Relaxed structures from a DFT study of Cr on Si's site at the Frank partial of interstitial type in Si (Fd-3m)

They can include metastable forms and reference structures, such as a clean host or a free molecule. Learned potentials proposed many of the starting structures, and made any amorphous part.

The defect in the dipole's cell (CrSi623, net moment 2 μB), relaxed in r2SCAN:
624
Lattice="20.0514 -20.3168 -0.0005 20.2121 20.3168 -0.0013 0 0 15.3992" pbc="T T T"
Si 25.358 -12.39 0.02
Si 18.649 -9.76 0.018
Si 14.112 -9.167 0.002
Si 20.898 -9.01 0.04
Si 14.131 -6.775 0.043
Si 25.557 6.786 0.041
Si 18.796 9.021 0.039
Si 25.572 9.178 0.001
Si 21.043 9.771 0.017
Si 14.336 12.402 0.02
Si 25.374 -10.047 0.06
Si 27.659 -9.517 0.104
Si 27.654 -7.134 0.12
Si 20.921 -6.659 0.081
Si 29.918 -6.552 0.132
Si 23.2 -5.97 0.101
Si 16.365 -5.9 0.07
Si 23.243 -3.594 0.141
Si 16.379 -3.519 0.12
Si 11.796 -2.812 0.121
Si 18.658 -2.739 0.13
Si 21.033 2.75 0.129
Si 27.893 2.825 0.119
Si 23.31 3.531 0.118
Si 16.45 3.605 0.141
Si 23.323 5.911 0.066
Si 16.493 5.981 0.1
Si 9.778 6.563 0.132
Si 18.771 6.67 0.079
Si 12.042 7.146 0.12
Si 12.041 9.528 0.103
Si 14.324 10.059 0.059
Si 29.936 -4.154 0.176
Si 25.529 -2.884 0.168
Si 18.708 -0.366 0.193
Si 20.983 0.377 0.193
Si 14.163 2.896 0.169
Si 9.758 4.166 0.177
Si 25.518 -0.462 0.28
Si 14.172 0.475 0.282
Si 11.913 -0.294 0.426
Si 27.778 0.307 0.425
Si 8.302 -1.339 1.472
Si 31.39 1.351 1.47
Si 6.014 -1.136 1.597
Si 33.678 1.148 1.594
Si 19.749 -19.147 1.746
Si 35.847 -1.944 1.736
Si 33.737 -1.114 1.652
Si 5.956 1.125 1.655
Si 3.846 1.956 1.737
Si 37.814 1.98 1.729
Si 22.09 18.349 1.73
Si 19.943 19.159 1.747
Si 17.561 -15.995 1.833
Si 19.757 -15.204 1.85
Si 6.385 -4.769 1.84
Si 8.503 -3.635 1.84
Si 31.187 3.647 1.837
Si 33.305 4.78 1.837
Si 22.131 16.008 1.834
Si 24.12 -16.061 1.867
Si 26.444 -13.25 1.943
Si 13.077 -13.21 1.865
Si 19.753 -12.873 1.893
Si 15.26 -12.234 1.885
Si 21.988 -12.144 1.919
Si 15.268 -9.877 1.925
Si 10.796 -9.577 1.885
Si 17.499 -9.019 1.941
Si 10.851 -7.198 1.887
Si 33.331 -4.729 1.896
Si 35.626 -4.244 1.867
Si 6.364 4.741 1.897
Si 28.834 7.208 1.884
Si 22.19 9.031 1.946
Si 28.877 9.588 1.887
Si 24.418 9.888 1.924
Si 17.705 12.156 1.918
Si 24.428 12.245 1.886
Si 19.939 12.885 1.896
Si 26.611 13.222 1.865
Si 13.252 13.262 1.944
Si 19.936 15.216 1.852
Si 28.745 -10.437 2.029
Si 22.01 -9.808 1.963
Si 24.287 -9.181 1.986
Si 31.001 -7.488 2.041
Si 24.307 -6.817 2.023
Si 17.516 -6.658 1.992
Si 26.587 -6.198 2.048
Si 12.974 -6.033 1.971
Si 19.779 -5.882 2.009
Si 12.964 -3.596 2.035
Si 24.465 2.748 2.049
Si 19.88 3.529 2.05
Si 26.725 3.607 2.033
Si 19.912 5.893 2.007
Si 26.713 6.044 1.969
Si 13.107 6.21 2.048
Si 22.174 6.669 1.987
Si 15.387 6.829 2.022
Si 8.696 7.5 2.041
Si 15.41 9.192 1.986
Si 17.684 9.82 1.961
Si 10.958 10.449 2.03
Si 26.623 -3.791 2.083
Si 19.811 -3.519 2.051
Si 28.901 -3.146 2.136
Si 22.099 -2.788 2.069
Si 15.225 -2.736 2.051
Si 22.123 -0.411 2.125
Si 17.568 0.421 2.126
Si 17.593 2.798 2.069
Si 10.792 3.158 2.137
Si 13.07 3.803 2.084
Si 15.302 -0.34 2.178
Si 24.389 0.352 2.177
Si 28.814 -0.707 2.424
Si 10.877 0.72 2.425
Si 8.828 -0.069 3.335
Si 30.865 0.081 3.332
Si 5.038 -1.927 3.544
Si 34.654 1.939 3.541
Si 32.537 -1.585 3.572
Si 2.883 -1.159 3.646
Si 36.809 1.172 3.643
Si 7.155 1.596 3.575
Si 20.762 -18.345 3.675
Si 36.846 -1.142 3.66
Si 2.848 1.154 3.661
Si 18.932 18.356 3.677
Si 20.835 -16.003 3.768
Si 23.05 -15.262 3.794
Si 16.465 -15.229 3.764
Si 16.428 -12.908 3.806
Si 23.081 -12.949 3.84
Si 18.642 -12.102 3.821
Si 11.937 -10.237 3.81
Si 14.092 -9.167 3.842
Si 9.704 -6.543 3.802
Si 5.182 -4.217 3.755
Si 9.726 -4.152 3.787
Si 32.248 -3.87 3.817
Si 7.446 3.882 3.819
Si 29.963 4.163 3.785
Si 34.509 4.228 3.753
Si 29.982 6.553 3.799
Si 32.115 7.716 3.791
Si 27.734 10.247 3.815
Si 21.049 12.112 3.825
Si 27.781 12.611 3.794
Si 23.261 12.92 3.807
Si 16.615 12.961 3.84
Si 23.226 15.241 3.764
Si 16.644 15.274 3.795
Si 18.861 16.013 3.772
Si 25.361 -12.391 3.869
Si 25.385 -10.048 3.902
Si 18.649 -9.763 3.859
Si 27.666 -9.517 3.95
Si 20.896 -9.009 3.89
Si 14.13 -6.775 3.893
Si 20.921 -6.659 3.93
Si 16.365 -5.898 3.919
Si 23.324 5.911 3.916
Si 18.771 6.67 3.929
Si 25.558 6.786 3.891
Si 18.796 9.021 3.889
Si 25.575 9.178 3.851
Si 21.043 9.771 3.867
Si 14.322 10.059 3.908
Si 14.336 12.402 3.87
Si 27.655 -7.134 3.969
Si 29.918 -6.551 3.981
Si 23.2 -5.97 3.951
Si 29.936 -4.154 4.026
Si 23.243 -3.594 3.991
Si 16.379 -3.517 3.969
Si 25.529 -2.884 4.018
Si 11.797 -2.813 3.97
Si 18.658 -2.74 3.981
Si 18.708 -0.367 4.043
Si 20.983 0.377 4.043
Si 21.033 2.749 3.978
Si 27.892 2.824 3.968
Si 14.164 2.895 4.018
Si 23.311 3.531 3.967
Si 16.45 3.605 3.991
Si 9.758 4.166 4.027
Si 16.493 5.981 3.95
Si 9.777 6.564 3.982
Si 12.041 7.146 3.97
Si 12.038 9.528 3.953
Si 25.518 -0.462 4.129
Si 14.173 0.474 4.131
Si 11.913 -0.295 4.275
Si 27.778 0.307 4.274
Si 8.302 -1.34 5.322
Si 31.39 1.351 5.32
Si 6.014 -1.136 5.447
Si 33.677 1.147 5.444
Si 33.737 -1.115 5.502
Si 5.955 1.126 5.505
Si 19.749 -19.145 5.597
Si 35.847 -1.944 5.586
Si 3.846 1.957 5.587
Si 37.815 1.981 5.579
Si 22.09 18.35 5.58
Si 19.943 19.16 5.597
Si 24.119 -16.06 5.718
Si 17.561 -15.993 5.683
Si 19.759 -15.207 5.696
Si 13.073 -13.213 5.713
Si 19.757 -12.875 5.738
Si 15.254 -12.237 5.732
Si 10.8 -9.577 5.739
Si 10.852 -7.198 5.737
Si 6.385 -4.769 5.69
Si 33.331 -4.729 5.746
Si 35.626 -4.244 5.717
Si 8.503 -3.636 5.689
Si 31.186 3.646 5.686
Si 6.363 4.741 5.747
Si 33.303 4.779 5.686
Si 28.835 7.209 5.735
Si 28.88 9.588 5.739
Si 24.429 12.245 5.735
Si 19.938 12.885 5.746
Si 26.611 13.222 5.715
Si 19.936 15.216 5.702
Si 22.131 16.008 5.684
Si 26.444 -13.25 5.794
Si 21.991 -12.145 5.767
Si 15.239 -9.881 5.764
Si 22.029 -9.81 5.798
Si 24.303 -9.181 5.827
Si 17.452 -9.026 5.751
Si 17.516 -6.664 5.843
Si 12.973 -6.033 5.821
Si 26.714 6.045 5.819
Si 22.174 6.669 5.837
Si 22.191 9.031 5.795
Si 15.409 9.192 5.835
Si 17.683 9.82 5.81
Si 24.419 9.888 5.773
Si 17.704 12.156 5.768
Si 13.252 13.262 5.794
Si 28.742 -10.437 5.881
Si 31 -7.488 5.891
Si 24.307 -6.817 5.872
Si 26.588 -6.198 5.898
Si 19.779 -5.888 5.859
Si 26.624 -3.79 5.933
Si 12.965 -3.596 5.885
Si 19.811 -3.523 5.901
Si 22.099 -2.788 5.919
Si 15.225 -2.736 5.901
Si 24.465 2.748 5.899
Si 17.593 2.798 5.918
Si 19.881 3.529 5.899
Si 26.725 3.607 5.883
Si 13.07 3.802 5.934
Si 19.913 5.893 5.857
Si 13.107 6.21 5.898
Si 15.387 6.829 5.872
Si 8.696 7.5 5.891
Si 10.956 10.449 5.882
Si 28.902 -3.145 5.985
Si 22.123 -0.412 5.975
Si 15.302 -0.341 6.028
Si 17.569 0.421 5.976
Si 24.389 0.352 6.027
Si 10.792 3.158 5.986
Si 28.815 -0.707 6.274
Si 10.878 0.719 6.275
Si 8.828 -0.069 7.184
Si 30.865 0.081 7.183
Si 5.037 -1.926 7.394
Si 32.538 -1.585 7.422
Si 7.156 1.596 7.424
Si 34.653 1.937 7.391
Si 20.761 -18.34 7.527
Si 2.883 -1.157 7.495
Si 36.846 -1.141 7.51
Si 2.847 1.156 7.511
Si 36.809 1.172 7.493
Si 18.931 18.356 7.526
Si 20.832 -15.996 7.622
Si 23.049 -15.261 7.645
Si 16.459 -15.232 7.613
Si 5.182 -4.216 7.605
Si 9.726 -4.152 7.637
Si 29.964 4.164 7.635
Si 34.504 4.225 7.602
Si 29.984 6.555 7.65
Si 32.119 7.717 7.643
Si 27.782 12.611 7.644
Si 23.226 15.242 7.614
Si 16.644 15.274 7.645
Si 18.86 16.013 7.622
Si 16.42 -12.909 7.654
Si 23.081 -12.947 7.69
Si 25.36 -12.391 7.72
Si 18.634 -12.115 7.659
Si 11.945 -10.235 7.666
Cr 18.658 -9.716 7.725
Si 14.104 -9.165 7.702
Si 20.98 -9 7.745
Si 14.13 -6.774 7.743
Si 9.704 -6.543 7.652
Si 32.248 -3.87 7.667
Si 7.446 3.882 7.669
Si 25.558 6.786 7.741
Si 18.796 9.021 7.738
Si 25.575 9.178 7.701
Si 21.044 9.771 7.717
Si 27.735 10.247 7.665
Si 21.049 12.112 7.674
Si 14.336 12.402 7.719
Si 23.262 12.92 7.656
Si 16.615 12.96 7.69
Si 25.375 -10.047 7.759
Si 27.66 -9.517 7.803
Si 27.654 -7.134 7.819
Si 20.927 -6.652 7.782
Si 29.918 -6.551 7.831
Si 23.207 -5.961 7.802
Si 16.365 -5.902 7.77
Si 23.247 -3.587 7.841
Si 16.379 -3.522 7.819
Si 11.797 -2.813 7.82
Si 18.658 -2.741 7.83
Si 21.033 2.749 7.828
Si 27.893 2.826 7.818
Si 23.311 3.531 7.817
Si 16.45 3.605 7.84
Si 23.324 5.911 7.766
Si 16.493 5.981 7.8
Si 9.777 6.564 7.832
Si 18.771 6.67 7.778
Si 12.041 7.146 7.819
Si 12.038 9.528 7.803
Si 14.322 10.059 7.758
Si 29.936 -4.154 7.876
Si 25.533 -2.88 7.868
Si 18.708 -0.368 7.893
Si 20.983 0.377 7.893
Si 14.164 2.896 7.868
Si 9.758 4.166 7.877
Si 25.52 -0.459 7.979
Si 14.173 0.474 7.98
Si 11.913 -0.295 8.125
Si 27.779 0.309 8.124
Si 8.302 -1.339 9.172
Si 31.39 1.351 9.17
Si 6.014 -1.136 9.296
Si 33.678 1.147 9.295
Si 19.749 -19.145 9.447
Si 35.847 -1.944 9.435
Si 33.737 -1.114 9.352
Si 5.956 1.126 9.354
Si 3.846 1.957 9.437
Si 37.815 1.983 9.428
Si 22.09 18.35 9.43
Si 19.943 19.16 9.446
Si 17.562 -15.991 9.532
Si 6.385 -4.769 9.539
Si 8.503 -3.636 9.539
Si 31.186 3.647 9.537
Si 33.303 4.78 9.537
Si 22.131 16.008 9.533
Si 24.119 -16.06 9.568
Si 19.757 -15.196 9.551
Si 13.075 -13.211 9.566
Si 26.444 -13.25 9.644
Si 19.753 -12.86 9.591
Si 15.257 -12.234 9.586
Si 21.991 -12.142 9.618
Si 15.244 -9.878 9.63
Si 10.8 -9.577 9.591
Si 10.852 -7.198 9.587
Si 33.331 -4.729 9.596
Si 35.626 -4.244 9.567
Si 6.363 4.741 9.597
Si 28.835 7.209 9.585
Si 22.191 9.031 9.645
Si 28.88 9.588 9.589
Si 24.419 9.888 9.623
Si 17.704 12.156 9.618
Si 24.429 12.245 9.585
Si 19.938 12.885 9.595
Si 26.611 13.222 9.565
Si 13.252 13.262 9.644
Si 19.936 15.216 9.552
Si 28.742 -10.437 9.732
Si 22.036 -9.808 9.677
Si 24.308 -9.18 9.697
Si 17.454 -9.002 9.698
Si 31 -7.488 9.741
Si 24.308 -6.816 9.723
Si 17.511 -6.647 9.697
Si 26.589 -6.197 9.748
Si 12.973 -6.033 9.671
Si 19.778 -5.884 9.71
Si 12.965 -3.595 9.735
Si 24.465 2.748 9.749
Si 19.881 3.529 9.749
Si 26.725 3.608 9.733
Si 19.913 5.893 9.707
Si 26.715 6.045 9.669
Si 13.107 6.21 9.748
Si 22.174 6.669 9.687
Si 15.387 6.829 9.721
Si 8.696 7.5 9.742
Si 15.409 9.192 9.685
Si 17.683 9.82 9.66
Si 10.956 10.449 9.731
Si 26.625 -3.789 9.783
Si 19.811 -3.52 9.751
Si 28.903 -3.145 9.836
Si 22.099 -2.787 9.769
Si 15.225 -2.736 9.751
Si 22.123 -0.41 9.825
Si 17.569 0.421 9.825
Si 17.593 2.798 9.768
Si 10.792 3.158 9.836
Si 13.07 3.802 9.783
Si 15.302 -0.34 9.878
Si 24.389 0.352 9.877
Si 28.815 -0.706 10.124
Si 10.878 0.719 10.125
Si 8.828 -0.069 11.034
Si 30.865 0.081 11.033
Si 5.037 -1.926 11.243
Si 34.655 1.94 11.241
Si 32.538 -1.584 11.272
Si 2.883 -1.157 11.345
Si 36.81 1.173 11.342
Si 7.156 1.596 11.274
Si 20.761 -18.34 11.376
Si 36.846 -1.141 11.359
Si 2.847 1.156 11.361
Si 18.932 18.356 11.376
Si 20.833 -15.997 11.472
Si 23.05 -15.261 11.496
Si 16.465 -15.228 11.463
Si 16.429 -12.906 11.506
Si 23.08 -12.947 11.539
Si 18.641 -12.098 11.523
Si 11.94 -10.236 11.52
Si 9.704 -6.543 11.502
Si 5.181 -4.216 11.454
Si 9.726 -4.152 11.487
Si 32.248 -3.87 11.517
Si 7.446 3.882 11.518
Si 29.963 4.163 11.485
Si 34.509 4.229 11.452
Si 29.983 6.554 11.5
Si 32.116 7.717 11.494
Si 27.734 10.247 11.515
Si 21.049 12.112 11.524
Si 27.781 12.611 11.494
Si 23.261 12.92 11.506
Si 16.615 12.96 11.54
Si 23.226 15.242 11.464
Si 16.644 15.274 11.495
Si 18.86 16.013 11.472
Si 25.36 -12.39 11.57
Si 25.387 -10.048 11.617
Si 18.65 -9.758 11.577
Si 14.096 -9.166 11.561
Si 20.898 -9.007 11.59
Si 14.129 -6.773 11.593
Si 20.922 -6.657 11.631
Si 16.361 -5.887 11.625
Si 23.324 5.911 11.616
Si 16.493 5.981 11.65
Si 18.771 6.67 11.628
Si 25.558 6.786 11.59
Si 18.796 9.021 11.588
Si 25.575 9.178 11.551
Si 21.043 9.771 11.566
Si 14.322 10.059 11.608
Si 14.336 12.402 11.569
Si 27.668 -9.516 11.657
Si 27.655 -7.134 11.67
Si 29.919 -6.551 11.681
Si 23.201 -5.969 11.651
Si 29.937 -4.154 11.726
Si 23.243 -3.593 11.691
Si 16.377 -3.51 11.673
Si 25.529 -2.883 11.718
Si 11.797 -2.813 11.67
Si 18.658 -2.738 11.679
Si 18.708 -0.366 11.743
Si 20.984 0.378 11.742
Si 21.033 2.75 11.678
Si 27.893 2.825 11.668
Si 14.163 2.896 11.718
Si 23.311 3.531 11.667
Si 16.45 3.605 11.69
Si 9.758 4.166 11.726
Si 9.777 6.564 11.682
Si 12.041 7.146 11.669
Si 12.038 9.528 11.653
Si 25.519 -0.462 11.829
Si 14.173 0.474 11.83
Si 11.913 -0.295 11.975
Si 27.778 0.307 11.974
Si 8.302 -1.339 13.021
Si 31.391 1.352 13.02
Si 6.015 -1.136 13.146
Si 33.678 1.148 13.144
Si 33.738 -1.113 13.202
Si 5.956 1.126 13.204
Si 19.749 -19.145 13.296
Si 35.847 -1.943 13.285
Si 3.846 1.957 13.287
Si 37.814 1.981 13.278
Si 22.09 18.35 13.279
Si 19.944 19.16 13.296
Si 24.12 -16.061 13.418
Si 17.561 -15.994 13.382
Si 19.756 -15.202 13.401
Si 13.077 -13.21 13.415
Si 19.753 -12.871 13.443
Si 15.261 -12.233 13.435
Si 10.797 -9.577 13.444
Si 10.851 -7.197 13.437
Si 6.385 -4.769 13.389
Si 33.331 -4.728 13.445
Si 35.626 -4.243 13.416
Si 8.503 -3.635 13.389
Si 31.188 3.648 13.386
Si 6.364 4.741 13.447
Si 33.306 4.781 13.386
Si 28.834 7.209 13.435
Si 28.878 9.588 13.44
Si 24.428 12.245 13.435
Si 19.939 12.885 13.445
Si 26.611 13.222 13.414
Si 19.936 15.216 13.401
Si 22.131 16.008 13.383
Si 26.444 -13.25 13.494
Si 21.988 -12.143 13.467
Si 15.269 -9.876 13.473
Si 22.011 -9.807 13.511
Si 24.288 -9.18 13.537
Si 17.499 -9.017 13.503
Si 17.516 -6.656 13.54
Si 12.973 -6.033 13.521
Si 26.714 6.045 13.519
Si 22.174 6.669 13.537
Si 22.19 9.031 13.494
Si 15.409 9.192 13.535
Si 17.684 9.82 13.51
Si 24.417 9.888 13.472
Si 17.705 12.156 13.468
Si 13.252 13.262 13.494
Si 28.746 -10.437 13.584
Si 31.001 -7.488 13.591
Si 24.308 -6.817 13.572
Si 26.588 -6.198 13.598
Si 19.779 -5.881 13.559
Si 26.624 -3.79 13.633
Si 12.964 -3.595 13.586
Si 19.811 -3.518 13.6
Si 22.099 -2.787 13.618
Si 15.223 -2.732 13.604
Si 24.465 2.748 13.599
Si 17.593 2.799 13.618
Si 19.88 3.529 13.599
Si 26.725 3.607 13.583
Si 13.07 3.802 13.633
Si 19.912 5.893 13.556
Si 13.107 6.21 13.597
Si 15.387 6.828 13.571
Si 8.696 7.5 13.592
Si 10.959 10.449 13.583
Si 28.902 -3.145 13.685
Si 22.123 -0.41 13.675
Si 15.301 -0.337 13.729
Si 17.568 0.422 13.675
Si 24.389 0.352 13.727
Si 10.792 3.158 13.686
Si 28.815 -0.707 13.974
Si 10.878 0.719 13.974
Si 8.828 -0.07 14.884
Si 30.865 0.081 14.882
Si 5.038 -1.927 15.093
Si 32.538 -1.584 15.121
Si 7.156 1.596 15.124
Si 34.655 1.94 15.091
Si 20.762 -18.343 15.226
Si 2.883 -1.159 15.195
Si 36.846 -1.142 15.209
Si 2.847 1.155 15.211
Si 36.809 1.171 15.192
Si 18.932 18.355 15.225
Si 20.833 -16.001 15.32
Si 23.049 -15.261 15.345
Si 16.466 -15.228 15.313
Si 5.182 -4.216 15.305
Si 9.725 -4.151 15.337
Si 29.964 4.163 15.335
Si 34.51 4.229 15.302
Si 29.984 6.554 15.35
Si 32.118 7.716 15.343
Si 27.78 12.611 15.344
Si 23.226 15.241 15.314
Si 16.645 15.275 15.344
Si 18.861 16.013 15.322
Si 16.429 -12.907 15.355
Si 23.078 -12.947 15.389
Si 18.642 -12.1 15.372
Si 11.95 -10.236 15.365
Si 9.703 -6.542 15.352
Si 32.248 -3.87 15.367
Si 7.447 3.881 15.368
Si 27.73 10.247 15.364
Si 21.049 12.112 15.374
Si 23.261 12.92 15.356
Si 16.615 12.961 15.39
